When [Ce(H₂O)₈]³⁺(aq) + C₅H₇O₂⁻(aq) ⇌ [Ce(C₅H₇O₂)(H₂O)₆]²⁺(aq) + 2 H₂O (ligand, in any protonation state: acetylacetonate) is calculated with r2SCAN-D4/SMD//B3LYP-D4 with 12 explicit outer waters (remark: the same calculation in ωB97M-V/SMD missed its lab check; the method's mean absolute error on like measurements is 1.9 log units; Ce's f orbital was held fixed, which can move it by several kJ/mol), the log10 of the binding constant at 25 °C is 8.5.